Calculations on cubic BaBiNaO6Ti (F-43m, No. 216) (-1% uniaxial strain along [001]) with DFT-PBEsol yield a theoretical band gap of 0.7 eV.